{"compound": "Ba₂OSe", "space_group": "No. 31", "method": "r²SCAN+rVV10", "rate of change of the band gap with pressure [meV/GPa]": -31.4, "calculated derivative of the band gap with respect to ln V [eV]": 1.53, "calculated change in the smallest direct energy gap per unit volumetric strain [eV]": 1.53, "bulk modulus −V(∂P/∂V) [GPa]": 48.6}
{"compound": "NaY(BH₄)₄ (sodium yttrium borohydride)", "space_group": "No. 20", "method": "r2SCAN", "rate of change of the band gap with pressure [meV/GPa]": -1196, "calculated derivative of the band gap with respect to ln V [eV]": 2.98, "calculated change in the smallest direct energy gap per unit volumetric strain [eV]": 3.49, "bulk modulus −V(∂P/∂V) [GPa]": 2.5}
{"compound": "SnBa₂S₃F₂", "space_group": "No. 62", "method": "r2SCAN", "rate of change of the band gap with pressure [meV/GPa]": 5.6, "calculated derivative of the band gap with respect to ln V [eV]": -0.24, "calculated change in the smallest direct energy gap per unit volumetric strain [eV]": -0.24, "bulk modulus −V(∂P/∂V) [GPa]": 42.7}
{"compound": "WP₄O₁₂", "space_group": "No. 12", "method": "r²SCAN+U", "rate of change of the band gap with pressure [meV/GPa]": 38.0, "calculated derivative of the band gap with respect to ln V [eV]": -0.65, "calculated change in the smallest direct energy gap per unit volumetric strain [eV]": -0.63, "logarithmic derivative of the magnetic moment with respect to volume": -0.02, "bulk modulus −V(∂P/∂V) [GPa]": 17.1}
{"compound": "MgCaSe₂", "space_group": "No. 166", "method": "r2SCAN", "rate of change of the band gap with pressure [meV/GPa]": -40.9, "calculated derivative of the band gap with respect to ln V [eV]": 2.39, "calculated change in the smallest direct energy gap per unit volumetric strain [eV]": -5.69, "bulk modulus −V(∂P/∂V) [GPa]": 58.5}
{"compound": "Rb₂W₃O₁₂Te", "space_group": "No. 159", "method": "r2SCAN", "rate of change of the band gap with pressure [meV/GPa]": -24.3, "calculated derivative of the band gap with respect to ln V [eV]": 1.14, "calculated change in the smallest direct energy gap per unit volumetric strain [eV]": 1.10, "bulk modulus −V(∂P/∂V) [GPa]": 47.0}
{"compound": "MnGe₂O₆", "space_group": "No. 15", "method": "r²SCAN+U", "rate of change of the band gap with pressure [meV/GPa]": 35.8, "calculated derivative of the band gap with respect to ln V [eV]": -4.03, "calculated change in the smallest direct energy gap per unit volumetric strain [eV]": -3.81, "logarithmic derivative of the magnetic moment with respect to volume": 0.28, "bulk modulus −V(∂P/∂V) [GPa]": 113}
{"compound": "Rh(NH3)3Cl3", "space_group": "P21/m", "method": "r²SCAN+rVV10", "rate of change of the band gap with pressure [meV/GPa]": -29.8, "calculated derivative of the band gap with respect to ln V [eV]": 0.49, "calculated change in the smallest direct energy gap per unit volumetric strain [eV]": 0.23, "bulk modulus −V(∂P/∂V) [GPa]": 16.5}